[HSE06] LaPt2Ge(100) surface (space group Pnma, orthorhombic), slab thickness = 11.4 Å: workfunction = 4.61 eV
[r²SCAN] ordered Hf2In0.5Ga0.5N(11-20) surface (space group P-6m2, hexagonal), slab thickness = 4.8 Å: workfunction = 3.57 eV
[r²SCAN] NiBi4(100) surface (space group P4/nbm, tetragonal), slab thickness = 6.5 Å: workfunction = 3.94 eV
[MS1] Mg3RhAg2(110) surface (space group P4/mmm, tetragonal), slab thickness = 11.2 Å: workfunction = 4.03 eV
[r²SCAN] La3FeC3(001) surface (space group Cmcm, orthorhombic), slab thickness = 10.9 Å (remark: doubtful): workfunction = 2.99 eV
[r2SCAN+rVV10+SOC] Sc3Au2Cu (space group P4/mmm), (110) surface, 11.7 Å film: workfunction = 3.79 eV
[PBEsol] Pt2Cu(001) surface (space group Cmcm, orthorhombic), slab thickness = 5.8 Å: workfunction = 5.52 eV
[HSE06] Ti2Ga3(100) surface (space group P4/m, tetragonal), slab thickness = 21.7 Å: workfunction = 4.09 eV
[GAM] ordered Ba0.5Ca0.5As(11-20) surface (space group P-6m2, hexagonal), slab thickness = 11.8 Å: workfunction = 2.67 eV
[vdW-DF-cx] Au2SnSb(11-20) surface (space group R3m, rhombohedral), slab thickness = 8.3 Å: workfunction = 4.26 eV
[PBEsol] ScRhPtIn(100) surface (space group I-4m2, tetragonal), slab thickness = 8.5 Å: workfunction = 4.07 eV
[r2SCAN+SOC] ScTi3In3(0001) surface (space group P6_3/m, hexagonal), slab thickness = 11.7 Å: workfunction = 4.12 eV
[r2SCAN+SOC] Sc4Ir3Ag (space group R-3m), (11-20) surface, 11.4 Å film: workfunction = 3.93 eV
[PBEsol+SOC] neodymium monotelluride (NdTe), (001) slab, about 10 Å thick, with manganese in place of the outermost neodymium: workfunction = 4.52 eV
[r2SCAN+SOC] In2AlPAs2 (space group P-3m1), (10-10) surface, 6.7 Å film: workfunction = 4.26 eV
[rev-vdW-DF2] Sr2AlO4(001) surface (space group I4/mmm, tetragonal), slab thickness = 18.7 Å: workfunction = 4.36 eV
[r2SCAN+rVV10] TiWCr2N2(110) surface (space group P4mm, tetragonal), slab thickness = 8.3 Å: workfunction = 3.95 eV
[PBEsol] TiAg2Al, (110) slab, about 8 Å thick, with niobium in place of the outermost titanium: workfunction = 4.42 eV
[PBEsol] VW, (100) slab, about 8 Å thick, with zirconium in place of the outermost vanadium: workfunction = 3.86 eV
[BEEF-vdW] BaSr4Ca (space group P4/mmm), (101) surface, 13.3 Å film: workfunction = 2.66 eV
[r²SCAN] Ti2NbZn3(110) surface (space group P4/mmm, tetragonal), slab thickness = 4.0 Å: workfunction = 3.91 eV
[LDA] Bi2InSbTe6, (010) film, about 10 Å thick (on the ordered crystal's own axes), with V for the outermost Sb: workfunction = 4.48 eV
[r2SCAN+SOC] Sr8RhAu2(010) surface (space group C2/m, monoclinic), slab thickness = 9.6 Å: workfunction = 2.44 eV
[HSE06] Sc4RuZnGa2(10-10) surface (space group R-3m, rhombohedral), slab thickness = 6.7 Å: workfunction = 3.50 eV